DFT results

Calculations on BaSrSb4O12 (space group P2/m) (-2.25% biaxial strain in the (001) plane) with DFT (PBE) yield an average of the two in-plane principal stresses (tension taken as positive) of -5.979 GPa. With DFT (PBE), we obtain for CsRbSn2Br6 (cesium rubidium tin bromide) (space group P4/mmm) (+2% equibiaxial strain in (100)) an average of the two in-plane principal stresses (tension taken as positive) of 0.854 GPa. Calculations on Si3As4 (space group P31c) (-3.6% equibiaxial strain in (0001)) with r2SCAN meta-GGA yield an average of the two in-plane principal stresses (tension taken as positive) of -4.635 GPa. With DFT (PBE), we obtain for zincblende CuBr ((111)-plane biaxial strain: +2%, cell clamped out of plane) (remark: doubtful) an average of the two in-plane principal stresses (tension taken as positive) of 1.879 GPa. With DFT-LDA, we obtain for BaSrHf2O6 (space group Amm2) (+2% biaxial strain in the (001) plane) an average of the two in-plane principal stresses (tension taken as positive) of 6.697 GPa. With DFT (PBEsol), we obtain for Ba2TaSnO6 (space group P4/mmm) (+4.5% biaxial strain in the (001) plane) an average of the two in-plane principal stresses (tension taken as positive) of 11.65 GPa. Calculations on CuSn4 (space group Ccce) (+1.5% biaxial strain in the (010) plane) with r2SCAN meta-GGA yield an average of the two in-plane principal stresses (tension taken as positive) of 1.858 GPa. Calculations on Hf3NbO8 (hafnium niobium oxide) (space group P-4m2) (+2% equibiaxial strain in (001)) with DFT (PBE) yield an average of the two in-plane principal stresses (tension taken as positive) of 10.52 GPa. Calculations on CuZn2ScSe4 (copper zinc scandium selenide) (space group I-42m) (-1% equibiaxial strain in (001)) with DFT (PBE) (remark: doubtful) yield an average of the two in-plane principal stresses (tension taken as positive) of -0.586 GPa. With DFT (PBE), we obtain for Hf3ZrO8 (hafnium zirconium oxide) (space group Amm2) (+1.6% equibiaxial strain in (001)) an average of the two in-plane principal stresses (tension taken as positive) of 8.483 GPa. With DFT (PBEsol), we obtain for cubic SrTiO3 (+2% equibiaxial strain in (001)) an average of the two in-plane principal stresses (tension taken as positive) of 7.026 GPa. With DFT (PBEsol), we obtain for the Co-Cu-Sn compound CoCuSn2 (space group P-3m1) (-1.6% equibiaxial strain in (11-20)) (remark: doubtful) an average of the two in-plane principal stresses (tension taken as positive) of -2.872 GPa. Calculations on Ba3Ti2O7 (space group Fmm2) (+2% biaxial strain in the (001) plane) with DFT (PBEsol) yield an average of the two in-plane principal stresses (tension taken as positive) of 4.731 GPa. Calculations on Sn2Sb2Se5 (space group Cm) (+0.8% biaxial strain in the (001) plane) with DFT (PBEsol) yield an average of the two in-plane principal stresses (tension taken as positive) of 0.769 GPa. With DFT-LDA, we obtain for Zn4WO7 (zinc tungsten oxide) (space group F-43m) (+2% equibiaxial strain in (111)) an average of the two in-plane principal stresses (tension taken as positive) of 4.984 GPa. With DFT (PBEsol), we obtain for 4H-BaRuO3 (+1% equibiaxial strain in (0001)) an average of the two in-plane principal stresses (tension taken as positive) of 2.413 GPa.